Calculated properties

With r2SCAN meta-GGA, we obtain for fransoletite (Ca₃Be₂(HPO₄)₂(PO₄)₂·4H₂O) an n-type DOS effective mass of 0.52 m_0, a conduction-band effective DOS at room temperature of 9.3e+18 cm⁻³, an E_CB2 − E_CB1 of 0.54 eV, a hole effective mass of 13 m_0, a mdh* of 12 m_0 and a VB effective density of states at room temperature of 1e+21 cm⁻³.

With r2SCAN+rVV10, we obtain for Br₃ClH₂Np₂ (space group P3m1) an n-type DOS effective mass of 18 m_0, a conduction-band effective DOS at room temperature of 2e+21 cm⁻³, an energy distance to the next-lowest conduction band with the same spin orientation of 0.00 eV, an absolute energy difference between the majority- and minority-spin conduction band edges of 0.04 eV, a hole effective mass of 38 m_0 and a mdh* of 14 m_0.

With r2SCAN meta-GGA, we obtain for B₃H₈K (space group Cmcm) an n-type DOS effective mass of 2.3 m_0, a conduction-band effective DOS at room temperature of 8.5e+19 cm⁻³, an E_CB2 − E_CB1 of 0.00 eV, a hole effective mass of 2.0 m_0, a mdh* of 2.2 m_0 and a VB effective density of states at room temperature of 8.3e+19 cm⁻³.

With r2SCAN+rVV10, we obtain for Cl₄GaLi (space group I4̄) an n-type DOS effective mass of 0.66 m_0, a conduction-band effective DOS at room temperature of 1.3e+19 cm⁻³, an E_CB2 − E_CB1 of 1.80 eV, a hole effective mass of 8.4 m_0, a mdh* of 23 m_0 and a VB effective density of states at room temperature of 2.8e+21 cm⁻³.

With r2SCAN+rVV10, we obtain for double perovskite Br₆LiRb₂Y an n-type DOS effective mass of 4.0 m_0, a conduction-band effective DOS at room temperature of 2e+20 cm⁻³, an E_CB2 − E_CB1 of 0.00 eV, a hole effective mass of 1.5 m_0, a mdh* of 6.3 m_0 and a VB effective density of states at room temperature of 3.9e+20 cm⁻³.

Calculations on As₄La₅N (space group I4) with r2SCAN+rVV10 yield an n-type DOS effective mass of 0.32 m_0, a conduction-band effective DOS at room temperature of 4.6e+18 cm⁻³, an E_CB2 − E_CB1 of 0.76 eV, a hole effective mass of 0.49 m_0, a mdh* of 1.0 m_0 and a VB effective density of states at room temperature of 2.7e+19 cm⁻³.

Calculations on AsBa₃N (space group Pnma) with r2SCAN+rVV10 yield an n-type DOS effective mass of 0.83 m_0, a conduction-band effective DOS at room temperature of 1.9e+19 cm⁻³, an E_CB2 − E_CB1 of 0.23 eV, a hole effective mass of 0.81 m_0, a mdh* of 1.3 m_0 and a VB effective density of states at room temperature of 3.7e+19 cm⁻³.

Calculations on KLaPo₂ (space group R3̄m) with r2SCAN+rVV10 yield an n-type DOS effective mass of 1.5 m_0, a conduction-band effective DOS at room temperature of 4.4e+19 cm⁻³, an E_CB2 − E_CB1 of 0.79 eV, a hole effective mass of 0.68 m_0, a mdh* of 1.2 m_0 and a VB effective density of states at room temperature of 3.3e+19 cm⁻³.